Calculated properties

formula; space group; system; theory; result
Ti3Pd5; Ibam; -; r²SCAN; "wavelength (dip in reflectance) 670 nm; reflectance (dip in reflectance) 51 %"
RbNa2Sn2Br7; Imm2; 119Sn Mössbauer effect; r²SCAN+rVV10; "isomer shift against CaSnO3 or SnO2 (Sn) 4.02 mm/s; quadrupole splitting (Sn) 0.12 mm/s; field gradient Vzz (Sn) -1.46 ×10²¹ V/m²; field gradient's asymmetry (Sn) 0.37"
Zr5Ga; Cmmm; -; r²SCAN; "absorption of a small sphere in water (400 to 700 nm) 14 μm²/μm³; absorption of a small sphere in water (700 to 1350 nm) 3.9 μm²/μm³"
Mg3Ru2CuSn3; P-62m; -; r²SCAN; "colour CIELAB (L*) 72; colour CIELAB (a*) 3; colour CIELAB (b*) -1; colour CIELAB (C*) 3"
potassium yttrium diphosphate; P2_1/c; -; r²SCAN; elastic constant (C46) -3.9 GPa
La3Mg; Pm-3m; -; r²SCAN; "absorption of a small sphere in water (400 to 700 nm) 18 μm²/μm³; absorption of a small sphere in water (700 to 1350 nm) 3.6 μm²/μm³"
Sc3Zr3RuBi2; P-62m; -; r²SCAN; "unscreened plasma energy of free electrons 2.01 eV; least unscreened plasma energy over polarisations 1.90 eV; lowest plasmon 15.26 eV; sunlight absorbed by an opaque piece 47 %; daylight through a 10 nm film 28 %; width of hyperbolic range 0.00 eV"
Rb2CoNpO6; I4/mmm; -; r²SCAN+U; "electron density of states mass 44 m_e; effective density of conduction states at 300 K 7.4e+21 per cm³; distance to the next conduction band of its spin 0.00 eV; hole mass 2.3 m_e; hole density of states mass 5.5 m_e; effective density of valence states at 300 K 3.3e+20 per cm³"
Ca2MgPt2Al3; Cm; -; r²SCAN; "interband ε2 (3 eV) 9.6; interband ε2 (5 eV) 4.4"
platinum(III) bromide; R-3; -; r²SCAN+rVV10; "electron mass (in the ab plane) 4.4 m_e; electron mass (along c) 2.2 m_e"
Na2LiTlCl4; Cmcm; -; r²SCAN+rVV10; "field gradient Vzz (Na) 0.26 ×10²¹ V/m²; field gradient's asymmetry (Na) 0.05; quadrupole coupling size (Na) 0.661 MHz; highest NQR line (Na) 0.330 MHz; field gradient Vzz (Li) 0.017 ×10²¹ V/m²; field gradient's asymmetry (Li) 0.10"
Ca2Co12P7; P-6; -; r²SCAN; "reflectance (450 nm) 50 %; reflectance (550 nm) 52 %; reflectance (633 nm) 54 %; reflectance (650 nm) 54 %"